Computed values

Calculations on a pair made of the Ga vacancy and N replacing O in beta-Ga2O3 (CN(Ga site) = 4 O at 1.84 Å on average, CN(O site) = 3 Ga at 1.87 Å on average, total moment 0 μ_B in the -2 charge state and 1 μ_B in the -3 charge state) with DFT (r2SCAN) (remark: one charge is never the lowest (negative U); the pair isn't bound at some charges; this method missed its lab check) yield a (2-/3-) triple acceptor level above the valence band of 1.90 eV and a (2-/3-) triple acceptor level below the conduction band of 1.13 eV.
With DFT (r2SCAN), we obtain for interstitial Mg diffusion in V2AlC (No. 194) (remark: a structure wasn't relaxed in its final electronic state) a magnetic moment of Mg at the transition state of 0 μ_B, a transition-state relaxation volume of 18.8 Å3, a minimum Mg-Al distance at the transition state of 2.27 Å and a minimum Mg-V distance at the transition state of 2.66 Å.